Computed values

F-precovered Ir(111) (11.6 F per nm²) with adsorbed CH3CH2I, 1.03 nm² cell / rev-vdW-DF2 / Bader charge on the adsorbate (net): 0.71 e / adsorption-induced work function change: -1.83 eV / highest harmonic wavenumber of the adsorbate: 3071 cm^-1